DFT results

According to DFT-PBEsol, Ti-alloyed polar Pca2₁ Hf0.5Zr0.5O2 with Ti on 12.5% of cation sites (-2% biaxially strained (111) film, disorder represented by a single Hf14Zr14Ti4O64 SQS, concerted polarization flip along the tetragonal pathway) (remark: not checked against measurements; the tetragonal structure is distorted) has a ΔEsw (switching barrier) of 38.9 meV per formula unit, an E_reversed − E_initial (dopants fixed in place) of -1.0 meV per formula unit and a Ps along c (ΔP/2) of 59.6 μC/cm².
At the DFT-r2SCAN level, 6.25 cat% Al-doped polar orthorhombic ZrO2 (Pca21) with charge-compensating vacancies on 1.56% of the oxygen sites and dopants sequentially filling neighboring cation layers perpendicular to the c axis (mechanically free, Zr30Al2O63 cell, lowest of the unconstrained pathways found for reversing the polarization of 32 formula units) (remark: not checked against measurements) shows a ΔEsw (switching barrier) of 25.2 meV per formula unit.
At the DFT-r2SCAN level, polar orthorhombic (Pca21) HfO2 with Ca on 3.12% of the cation sites and W on 3.12% of the cation sites (stress-free, one quasi-random Hf30CaWO64 cell, uniform polarization reversal with oxygen crossing the cation planes, through Pbcm) (remark: not checked against measurements) shows a ΔEsw (switching barrier) of 175.5 meV per formula unit, an E_reversed − E_initial (dopants fixed in place) of 0.6 meV per formula unit and a Ps along c (ΔP/2) of 70.0 μC/cm².
According to DFT-PBEsol, polar orthorhombic (Pca21) HfO2 with Al on 6.25% of the cation sites and W on 3.12% of the cation sites (stress-free, one quasi-random Hf29Al2WO64 cell, lowest unconstrained path found for polarization reversal in 32 formula units) (remark: not checked against measurements) has a ΔEsw (switching barrier) of 38.2 meV per formula unit.